First-principles data

NbCrN (P4/nmm), -1% axial strain in the [001] direction
functional: r²SCAN
average lateral strain: 0.171 %

TaSnSe2 (P-6m2), -0.75% uniaxial strain along [1-100]
functional: r²SCAN
average lateral strain: 0.160 %

stannite Cu2CdSnSe4 (I-42m), +4.5% uniaxial strain along [001]
functional: r²SCAN
average lateral strain: -1.693 %

Mg2ZnO3 (I4/mmm), +1.6% axial strain in the [001] direction
functional: r²SCAN
average lateral strain: -0.434 %